First-principles data

crystal & space group & case & theory & result \\
\hline
monoclinic ferric antimonate (11-1) & P2/c & slab: large & the study of adsorption in HSE06 (starting from r2SCAN's structures) & OH adsorption energy (HSE06) 1.41 eV \\
tetragonal Hf3Cu2Ag (001) & P4/nmm & - & r²SCAN & workfunction 4.03 eV \\